Calculated properties

crystal, system, theory, remark, result
fluorine-passivated Si(100)-2×1 surface with a single F on every dimer atom, surface Si atom (bonded to 4 Si; 2.7 Å below the surface's top heavy atom; one of 8 alike), PBEsol ΔSCF on r²SCAN+rVV10 geometries, -, Si 2p3/2 photoelectron peak position on a vacuum-referenced binding-energy scale calibrated with one experimental line 105.54 eV; Si 2p3/2 core-level shift with respect to the substrate line -0.10 eV
"bare CoSi2(111), ending in a Si-Co-Si trilayer", "surface Si atom (bonded to 3 Co and 2 Si, and to O of the adsorbate; level with the adsorbate-free surface's top heavy atom) beside reacted EtCOOH (split into C3H5O (on Co and Si) and OH (on Si)), coverage 0.91 per nm²", PBEsol ΔSCF on r²SCAN+rVV10 geometries, "its lab check passed, but had no case like this; other products may be lower", "Si 2p3/2 BE (vs. E_F, one-point calibration to experiment) 99.82 eV; Si 2p3/2 core-level shift with respect to the substrate line 0.24 eV"
amorphous SiO2 with 4.1 OH per nm², "surface Si atom (bonded to 3 O, and to C of the adsorbate; 3.5 Å below the adsorbate-free surface's top heavy atom) beside reacted AlMe2(OiPr) (split into C4H10AlO (on O) and CH3 (on Si)), coverage 0.69 per nm²", r²SCAN ΔSCF on r²SCAN+rVV10 geometries, "its lab check passed, but had no case like this; one small patch, and a learned potential made the glass; the surface is metastable, as it has a lower form; other products may be lower", BE(Si 2p3/2) relative to E_vac of the surface prior to adsorption (single-line experimental calibration) 108.19 eV; Si 2p3/2 core-level shift with respect to the substrate line -0.67 eV; initial-state component of the Si 2p3/2 binding energy shift with respect to the substrate line -0.47 eV; final-state (screening) contribution to the Si 2p3/2 binding energy shift from the substrate line -0.20 eV
clean NiSi(010) slab (Miller indices referred to the Pnma cell with b shortest), "surface Si atom (bonded to 4 Ni and Si, and to F of the adsorbate; 0.1 Å above the adsorbate-free surface's top heavy atom; one of 2 alike) beside reacted XeF2 (split into Xe (on Ni) and 2 × F (on Si)), at a coverage of 0.89/nm²", r²SCAN ΔSCF on r²SCAN+rVV10 geometries, "its lab check passed, but had no case like this; the thin slab distorts; the surface is metastable, as it has a lower form; other products may be lower", "Si 2p3/2 BE (vs. E_F, one-point calibration to experiment) 100.07 eV; Si 2p3/2 core-level shift with respect to the substrate line 0.50 eV; initial-state component of the Si 2p3/2 binding energy shift with respect to the substrate line 0.22 eV; final-state (screening) contribution to the Si 2p3/2 binding energy shift from the substrate line 0.28 eV"
β-Si3N4(0001) with 6.0 Si-H and 6.0 NH per nm², surface Si atom (bonded to H and 3 N; 0.1 Å below the surface's top heavy atom; one of 9 alike), r²SCAN ΔSCF on r²SCAN+rVV10 geometries, "its lab check passed, but had no case like this", Si 2p3/2 photoelectron peak position on a vacuum-referenced binding-energy scale calibrated with one experimental line 105.55 eV; Si 2p3/2 core-level shift with respect to the substrate line -0.07 eV; initial-state component of the Si 2p3/2 binding energy shift with respect to the substrate line -0.29 eV; final-state (screening) contribution to the Si 2p3/2 binding energy shift from the substrate line 0.22 eV